Al₂CuS₄, 2D sheet, two layers, turned 180°, S over S; PBEsol+D3(BJ) (remark: doubtful); work function φ 6.62 eV
Cs4PdPtC4 (P-3m1), 1 + 1 superlattice; r²SCAN (remark: doubtful); reciprocal of the direction-averaged inverse hole effective mass 0.500 m0